1. wurtzite GaN with 12.5% Ca and 12.5% Zr on the cation sublattice, fully relaxed Ga36Ca6Zr6N48 supercell, one special quasi-random structure: r2SCAN (remark: not checked against measurements) a-axis lattice parameter 3.323 angstrom, c-axis length 5.263 angstrom
2. polar orthorhombic (Pca21) Hf0.75Zr0.25O2, fully relaxed Hf24Zr8O64 supercell, one special quasi-random structure: LDA a-axis lattice parameter 5.190 angstrom, lattice constant b 4.987 angstrom, c-axis length 5.006 angstrom
3. Ca/Si co-doped rocksalt GaN with 4.17% Ca and 4.17% Si on the cation sites, fully relaxed Ga44Ca2Si2N48 supercell, one special quasi-random structure: PBEsol (remark: not checked against measurements) a-axis lattice parameter 4.239 angstrom
4. layered hexagonal AlN alloyed with Zn and V (25% and 12.5% of the cation sublattice, respectively), flat layers imposed, fully relaxed Al30Zn12V6N48 supercell, one special quasi-random structure: r2SCAN (remark: not checked against measurements) a-axis lattice parameter 3.315 angstrom, c-axis length 4.322 angstrom
5. perovskite cell of 8 CaTiO3 units with 1 of its titanium atoms replaced by zirconium, stress-free, space group P1, pseudocubic axes a ≤ b ≤ c: r2SCAN+rVV10 (remark: not checked against measurements) cell length a 3.828 angstrom, lattice parameter b 3.840 angstrom, cell length c 3.845 angstrom, cell volume divided by the number of formula units 56.50 Å3, ⟨B–X–B⟩ angle (B = octahedral cation, X = bridging anion) 152.7 degrees, max. cell-angle deviation from 90° 1.1 degrees
6. ZnO (wurtzite), Ti content 4.17% of cation sites, compensating cation vacancies 4.17% of cation sites, fully relaxed Zn44Ti2O48 supercell, one special quasi-random structure: HSE06 (remark: not checked against measurements) a-axis lattice parameter 3.258 angstrom, c-axis length 5.218 angstrom
7. wurtzite GaN doped with 8.33% La on the cation sites, (0001) film, in-plane biaxial strain -2%, a single quasi-random Ga44La4N48 configuration: r2SCAN (remark: not checked against measurements) a-axis lattice parameter 3.191 angstrom, c-axis length 5.326 angstrom
8. polar orthorhombic (Pca21) ZrO2, (101) film, biaxial in-plane strain of -2%: PBEsol (remark: not checked against measurements) a-axis lattice parameter 5.257 angstrom, lattice constant b 4.950 angstrom, c-axis length 5.065 angstrom
9. random hcp Ti0.917Al0.083 alloy: r2SCAN a-axis lattice constant 2.917 angstrom, lattice constant c 4.646 Å, Al-Al bond length (average) 2.806 angstrom, average Al-Ti bond length 2.878 angstrom, Ti-Ti bond length (average) 2.897 angstrom
10. L12 PtCu3: RPBE a-axis length 3.764 angstrom; vs observed: a = 3.68 Å (cP4)
11. bcc Rb: RPBE a-axis length 5.861 angstrom; vs observed: a = 5.62 Å (bcc, equilibrium value at absolute zero)
12. 180° ferroelectric domain wall parallel to (010) in the polar orthorhombic (Pca2_1) phase of Hf0.917La0.042Ta0.042O2, tetragonal component conserved, polar layers matched across the boundary, one sample of random alloy disorder on 216 sites: r2SCAN+rVV10 single-domain lattice constant a 5.247 angstrom, lattice constant b (of a single domain) 5.047 Å, monodomain lattice parameter c 5.064 angstrom
13. zinc-blende phase of GaN in which zinc substitution for 12.5% of the cations is compensated by vacancies on 4.17% of the nitrogen sublattice, fully relaxed Ga42Zn6N46 supercell, one special quasi-random structure: r2SCAN+rVV10 (remark: not checked against measurements) a-axis lattice parameter 4.518 angstrom
14. rock salt ZnO with Mg on 4.17% of the cation sites, stress-free, one quasi-random Zn46Mg2O48 cell: r2SCAN (remark: not checked against measurements) a-axis lattice parameter 4.264 angstrom
15. wurtzite AlN with Cr on 8.33% of the cation sites, stress-free, one quasi-random Al44Cr4N48 cell: r2SCAN+rVV10 (remark: not checked against measurements) a-axis lattice parameter 3.126 angstrom, c-axis length 4.953 angstrom
16. zinc blende GaN with Zr on 18.8% of the cation sites and compensating vacancies on 6.25% of the cation sites, stress-free, one quasi-random Ga36Zr9N48 cell: r2SCAN+rVV10 (remark: not checked against measurements) a-axis lattice parameter 4.560 angstrom